Computed values

Task: estimate the rev-vdW-DF2 result for the band of the bend of OH bonded to Ga and In (the higher in wavenumber of 2 such; one mode per cell) at the reacting site after the step O-ZrCl3* + H2O → O-ZrCl2(OH)* + HCl (earlier: ZrCl4 binds at O-H and loses Cl as HCl) on amorphous InGaZnO4 with 6.9 OH per nm² (1.2 nm² cell) (remark: not checked against measurements; one small patch, and a learned potential made the glass; other bonds also changed, which the equation doesn't show; the product may have lower forms).
Answer: absolute IR intensity A per cell (E-field perpendicular to the surface) 4.5 km/mol

Task: estimate the B2GP-PLYP-D3(BJ)//ωB97X-D3(BJ) result for gaseous TeMe(NHtBu) (name: (tert-butylamido)(methyl)tellurium) (remark: not checked against measurements; the ion is at best metastable).
Answer: first adiabatic ionization energy 7.07 eV